| Compound | Symmetry | Functional | Density [g/cm3] | Average nearest-neighbor distance [Å] | Lattice parameter a [Å] | Lattice parameter b [Å] | c [Å] |
|---|---|---|---|---|---|---|---|
| AlGaSSe2 | P1 | HSE06 | 3.456 | 2.295 | 6.974 | 7.003 | 11.28 |